Simulation summary

Hf5CuSn3 [P63/mcm] (-2.4% uniaxial strain along [0001]) was studied in PET-MAD-S 1.6 (machine-learned potential), where its volume equals 19.9 Å³ per atom.
GaAlPSb [P3m1] (+2% biaxial strain in the (0001) plane) was studied in PBEsol, where its volume equals 25.2 Å³ per atom.
Within PET-OMat-S (machine-learned potential), PtGe₂Te₃ [Immm] is found to have a volume of 24.8 Å³ per atom.
MgZnO2 [P4mm] was studied in PET-OMAD-S (machine-learned potential), where its volume equals 9.6 Å³ per atom.
PdNi₆Cu₂Sn₃ [P3̄m1] (-4.5% biaxial strain in the (0001) plane) was studied in r2SCAN+rVV10, where its volume equals 12.4 Å³ per atom.
GaTaAs₂Br₂ [Pm] (at 1 GPa) was studied in PET-MAD-S 1.6+D3(BJ) (machine-learned potential), where its volume equals 22.8 Å³ per atom.
Within Tersoff (force field), Ge7Si [Pmm2] (+3% biaxial strain in the (100) plane) is found to have a volume of 23.3 Å³ per atom.
Pb₂TaSnO₆ [P4/mmm] was studied in MACE-MPA-0 (machine-learned potential), where its volume equals 14.3 Å³ per atom.